Simulation summary

HSE06, on the structure from r2SCAN gives TmCuW2O8 [P2/c] a high-frequency dielectric constant (HSE06) of 5.12.